Simulation summary

r2SCAN+rVV10 gives InP(110)/LiF(100) a work of separation of 0.205 J/m², a shortest distance across of 2.59 Å and an interface dipole of 0.956 eV.
r2SCAN+rVV10 predicts that Cmcm ZrSi(001) on R-3m PtCoO2(0001), fit 2 has a work of separation of 5.96 J/m², a shortest distance across of 2.30 Å and a contact potential of -1.62 eV.
r2SCAN+rVV10 gives LaSe(100)/Ag3Sn(001) a work of separation of 1.33 J/m², a shortest distance across of 3.20 Å and a contact potential of -2.17 eV.
r2SCAN+rVV10 with HSE06 band edges gives the PbO/HfS2 vdW heterojunction (remark: unreliable, as it has next to no gap) an electron barrier from the lower sheet into the upper of 2.69 eV.
r2SCAN+rVV10 predicts that RbHgF3(100)/Si2CN4(100) has a work of separation of 1.88 J/m², a shortest distance across of 1.60 Å and an interface dipole of -1.43 eV.
r2SCAN+rVV10 with HSE06 band edges gives Cu(110)/monolayer MoSi2N4 (remark: this method failed a lab check: a barrier's change between two contacts, against spectra) an electron barrier of 0.0239 eV and a hole barrier of 2.35 eV.
r2SCAN+rVV10 gives Rh(100)/monolayer MoSi2N4 a unrelaxed work of separation of 0.597 J/m², a spacing of 2.75 Å, a work function of the contact of 5.20 eV and a change of vacuum level on adding the sheet of -1.27 eV.
r2SCAN+rVV10 predicts that Al(110)/ScAlN2(110) [wurtzite (10-10)] has a shortest distance across of 1.91 Å and an interface dipole of 1.77 eV.
r2SCAN+rVV10 with HSE06 band edges predicts that Li(110) in contact with LaOCl(001) has an electron barrier of 0.589 eV.
r2SCAN+rVV10 with HSE06 band edges predicts that Cu2GeSe3(010) on CuInS2(110) has a valence offset (film less substrate) of 0.739 eV and a conduction offset (film less substrate) of 0.0343 eV.
r2SCAN+rVV10 gives Mg(0001)/BaZrO3(100) a shortest distance across of 2.14 Å and an interface dipole of 1.75 eV.
r2SCAN+rVV10 gives P63/mmc V2GaC(0001) on P63/mmc Ti2GaN(0001) a work of separation of 5.48 J/m², a shortest distance across of 2.75 Å and a contact potential of -0.577 eV.
r2SCAN meta-GGA gives intermetallic Sr2MgNi16 (R3m) a largest atomic moment of 0.69 μB, a magnetisation of 0.41 T, a size of the spin polarisation at Fermi level of 71 % and a lead of parallel spins over the best other order of 38 meV per magnetic atom.
r2SCAN+rVV10 predicts that I4/mmm Ba2ZnN2(001) on F-43m GaAs(110), fit 2 has a work of separation of 0.545 J/m², a shortest distance across of 3.36 Å and an interface dipole of -2.38 eV.
r2SCAN+rVV10 predicts that PdS(101)/AgI(110) has a work of separation of 0.924 J/m², a shortest distance across of 2.43 Å and an interface dipole of -0.247 eV.
r2SCAN meta-GGA gives Pd2Si on BAs(001) an interface energy of 0.823 J/m².
r2SCAN+rVV10 with HSE06 band edges predicts that TaB2(10-11) on an Y2O3(110) substrate (remark: this method failed a lab check: a barrier's change between two metals on one substrate) has an electron barrier of 1.84 eV and a hole barrier of 3.84 eV.
r2SCAN meta-GGA predicts that a Ni3Au gate electrode on amorphous HfO2 (remark: a learned potential made the glass; this method failed a lab check: effective work function on HfO₂) has an effective work function of 4.41 eV.
r2SCAN+rVV10 with HSE06 band edges gives Rh(110)/monolayer ZrS2 (remark: the sheet didn't stay whole; this method failed a lab check: a barrier's change between two contacts, against spectra) an electron barrier of 0.611 eV and a hole barrier of 1.38 eV.
r2SCAN+rVV10 predicts that TlBiS2(01-12)/WSe2(0001) has a work of separation of 0.231 J/m², a shortest distance across of 3.31 Å and an interface dipole of 0.0465 eV.
r2SCAN+rVV10 with HSE06 band edges gives hexagonal BN(0001) on SnSe2(0001) a valence offset (film less substrate) of -0.450 eV and a conduction offset (film less substrate) of 3.80 eV.
r2SCAN+rVV10 with HSE06 band edges gives the WTe2/In2Se3-oct vdW heterojunction (remark: unreliable, as it has next to no gap; this method failed a lab check: barrier for holes) a hole barrier from the lower sheet into the upper of -1.42 eV.
r2SCAN+rVV10 with HSE06 band edges gives Fm-3m NaCl(100) on Pnma CaSnO3(010) a valence offset (film less substrate) of -0.593 eV and a conduction offset (film less substrate) of 1.88 eV.
r2SCAN+rVV10 gives P3121 Te(10-10) on I-42d ZnSnAs2(101) a work of separation of 0.517 J/m², a shortest distance across of 2.57 Å and an interface dipole of 0.0948 eV.